Simulation summary

| Crystal | Case | Method | Remark | In 1s XPS binding energy shift (initial-state approximation) referenced to the mean of all In sites in the defect-free film [eV] | Initial-state contribution to the In 1s binding energy shift, referenced to the same atom with no defect present [eV] |
|---|---|---|---|---|---|
| amorphous InGaZnO4 of low density (5.53 g/cm³) | In atom (bonded to 5 O; to 6 O without the defect; 2.23 Å from the defect) at an O vacancy (charge +2; the missing O was bonded to 1 In and 3 Zn; nearest metals Zn at 2.1 Å, In at 2.2 Å, Zn at 2.7 Å, Zn at 2.8 Å and Ga at 3.3 Å) | DFT (r2SCAN) | not checked against measurements; a learned potential made the glass; without the cell's charged background, about 0.2 eV higher per unit of positive charge; with the core hole its sign may differ | 0.95 | 0.64 |